Simulation summary

Pt3AuZn2 intermetallic (space group #123), (110) surface plane, 4.0 Å film
functional: hybrid DFT (HSE06)
density of states within about 0.2 eV of the Fermi energy: 0.308 states/eV per atom